Calculated properties

crystal  space group  case  method  remark  result
Ga<sub>2</sub>HgLaPd  F222, no. 22  -  DFT-r2SCAN  -  calculated VBM–CBM gap 0.00 eV
CuGa<sub>3</sub>P<sub>2</sub>Te<sub>2</sub>  P-4m2, no. 115  on the lattice of CuIn3P2Te2  DFT-HSE06  -  calculated VBM–CBM gap 0.43 eV
Rh<sub>2</sub>TaZn  I4/mmm, no. 139  -  revTPSS  -  density of electronic states g(E) within roughly 0.2 eV on either side of the Fermi level 0.316 states/eV per atom; Fermi velocity averaged over the Fermi surface 6.463 10⁵ m/s
AuCuHgGeS4  I-4  -  PET-OMAD-S (machine-learned potential)  -  E<sub>f</sub> -0.22 eV atom⁻¹
B<sub>2</sub>BiKO<sub>6</sub>  R-3, no. 148  on the lattice of KB2SbO6  TASK  -  calculated E<sub>g</sub>^dir 3.358 eV
ordered Sn<sub>0.0625</sub>Ge<sub>0.75</sub>Si<sub>0.1875</sub>  P3m1, no. 156  -  HISS  -  effective mass of electrons 0.14 m0
Ag<sub>3</sub>Sc<sub>2</sub>Zr  P4/mmm, no. 123  on the lattice of Sc2ZrPd3  DFT (LDA)  -  density of electronic states g(E) within roughly 0.2 eV on either side of the Fermi level 0.910 states/eV per atom
strontium metatantalate  P-31m, no. 162  -  DFT-PBEsol  -  bulk modulus 102 GPa
β-aluminum titanate  Cmcm, no. 63  -2.4% uniaxial strain along [010]  DFT-HSE06  -  calculated VBM–CBM gap 4.71 eV
PbSSe<sub>4</sub>Zn<sub>4</sub>  R3m, no. 160  on the lattice of CdZn4SSe4  DFT-PBEsol  without LO-TO splitting  highest-frequency Γ mode without LO–TO splitting 322 cm-1
Zr2N  P42/mnm  on the lattice of Ti2N  HISS  -  calculated VBM–CBM gap 0.00 eV
fluorine  Fmmm, no. 69  at 2 GPa  DFT (LDA)  -  lowest optical phonon frequency at Γ (imaginary shown as negative) -78.07 cm-1
As<sub>4</sub>B<sub>2</sub>Ga<sub>3</sub>Sb  R3m, no. 160  -  PET-OMat-S+D3(BJ) (machine-learned potential)  -  G<sub>Hill</sub> 47.89 GPa; Young's modulus E in the Hill approximation 120.1 GPa; c<sub>11</sub> 145.8 GPa; c<sub>12</sub> 48.56 GPa; c<sub>13</sub> 41.32 GPa; c<sub>33</sub> 181.0 GPa
KLaO<sub>6</sub>Ti<sub>2</sub>  C2/m, no. 12  -  DFT-HSE06  -  calculated E<sub>g</sub>^dir 5.201 eV
MoTa<sub>2</sub>W<sub>2</sub>  I4mm, no. 107  -  r2SCAN+SOC  -  average volume per atom 16.5 Å³ per atom
AgBa<sub>2</sub>FO<sub>2</sub>  R-3m, no. 166  -  DFT-PBEsol  without LO-TO splitting  highest-frequency Γ mode without LO–TO splitting 546 cm-1